Calculations on Hf3ZnC2 (P63/mmc) with r²SCAN yield a net moment of 0.0 μB/atom. Calculations on Sn₃Sb₂Te₆ (R-3m) (spin-unpolarized) with r2SCAN+rVV10 yield a computed band gap of 0.0 eV. Calculations on V_Pd⁰ in SmPdSn (Pnma) (Pd-rich limit) with r²SCAN yield a defect formation energy of 2.0 eV. Calculations on Fe2Ga5 (P4/mbm) with r²SCAN yield a bulk modulus of 100 GPa.